Task: estimate the r2SCAN molecular dynamics result for one impact of a neutral 15 eV Ar atom on bare Si(100), with buckled dimers (p(2×2)) (incident along the normal, aimed at a point 0.1 Å from the highest Si atom, on a line that passes 0.10 Å from Si at the top and 1.82 Å from Si 1.4 Å below the top, slab at 0 K, depths below the host's highest atom, negative above it) (remark: one trajectory, not a mean).
Answer: potential energy change ΔV at 474.9 fs along the trajectory 6.58 eV and potential energy change ΔV at 516.9 fs along the trajectory 5.59 eV